First-principles data

Compound  Functional  Remark  Result
Hf single atom + V_S(top) + V_S(bottom), nearest pair, in free-standing 1T-HfS2 monolayer  rev-vdW-DF2 on r2SCAN+rVV10 geometries  not checked against measurements; a trap on the path costs more to leave; assumes that the spin changes freely  activation energy for penetration of the sheet from the site where it lands 1.51 eV
single Ga atom on suspended single-layer 1H-MoTe2 with one V_Te in the top face  HSE06+rVV10 on r2SCAN+rVV10 geometries  not checked against measurements  through-sheet diffusion barrier from above, starting at the landing site 3.70 eV; penetration barrier from below, relative to the landing site 2.00 eV
one Hf atom on suspended single-layer 1H-MoSe2 with one O substituting for Se on the upper side  r2SCAN+rVV10  not checked against measurements; from below, a trap on the path costs more to leave; the highest hop lies on one face, not in the crossing; leaving the opening costs more  through-sheet diffusion barrier from above, starting at the landing site 1.93 eV; penetration barrier from below, relative to the landing site 0.01 eV
one S atom on free-standing monolayer 1H-MoS2 with two S vacancies, one in each face and as close as they can be  r2SCAN+rVV10  r2SCAN+rVV10 missed the one such barrier measured; bonds of the sheet break open; only between two bound sites, not for getting free; assumes that the spin changes freely; leaving the opening costs more; changing places with one of the sheet's atoms may be far easier  barrier to cross the sheet from the site where it first adsorbs 2.63 eV
one Sr atom on suspended single-layer 1H-MoS2 with one O substituting for S on the upper side  r2SCAN+rVV10  not checked against measurements; assumes that the spin changes freely  through-sheet diffusion barrier from above, starting at the landing site 8.17 eV; penetration barrier from below, relative to the landing site 7.14 eV
single Cd atom on freestanding GaS monolayer with one S vacancy in the top S layer  RPBE on r2SCAN+rVV10 geometries  not checked against measurements  through-sheet diffusion barrier from above, starting at the landing site 2.27 eV; penetration barrier from below, relative to the landing site 2.24 eV